[optB88-vdW//r2SCAN+rVV10] a-SiO2 slab with 4.1 surface OH per nm², reaction O-H* + APTES → O-Si(OEt)2(C3H8N)* + EtOH (APTES = (3-aminopropyl)triethoxysilane), in-plane cell area 1.45 nm² (remark: r2SCAN+rVV10 missed its lab check on barriers; a lower path may exist; one patch of a glass that a learned potential made; the slab has a lower form): activation barrier (from the adsorbed state) = 1.20 eV, transition-state energy (relative to the separated reactants) = -0.83 eV
[rev-vdW-DF2//r2SCAN+rVV10] otherwise adsorbate-free Si(001)-(2×1), reaction CH2* → CH* + H* (decomposition of an adsorbed fragment; the group's H moves to a surface Si atom that is bonded to its site) bridging neighbouring atoms of two dimers in one row (Si and Si), in-plane supercell area 2.36 nm² (remark: r2SCAN+rVV10 missed its lab check on barriers; a state with two lone dangling bonds may have a lower, spin-polarized form): activation barrier = 1.76 eV, reverse barrier = 1.11 eV